Within DFT-LDA, the Ni5As2(010) surface (Ibam) (11.2 Å thick) is found to have a work function Φ of 4.74 eV.

Within DFT (r2SCAN), the MnP-type nickel germanide(001) surface (5.7 Å thick) is found to have a work function Φ of 4.48 eV.

A two-dimensional crystal of Ti2PS2 (R-3m) (1-layer slab) was studied in HISS, where its work function Φ equals 5.70 eV.

Within hybrid DFT (HSE06), the Ni4Zn(110) surface (I4/m) (7.8 Å thick) (remark: doubtful: the cells may be in different spin or electronic states, so their differences needn't come from the stated change) is found to have a work function Φ of 4.28 eV.